DFT results

When Cu2GaAlSe3S [P1] is calculated with DFT-HSE06, the V/N is 21 Å³ per atom.
We ran DFT-PBEsol on Mg3Sc4Ti [P4/mmm] and found that its V/N is 22 Å³ per atom.
We ran PET-OMat-S (machine-learned potential) on Mg8Cu2AlZn [P422] and found that its V/N is 19 Å³ per atom.
We ran DFT-PBEsol on Ni₂MnPt₆Fe₃ [C2/m, monoclinic] (remark: not the ground state) and found that its V/N is 13 Å³ per atom.